Simulation summary

Formula, Symmetry, Functional, Binding energy Eb between chains [meV/Å], Formation energy of a single chain from the most stable bulk polymorph [meV/Å]
MoBrCl3, C2/m, r²SCAN+D4, 139, 165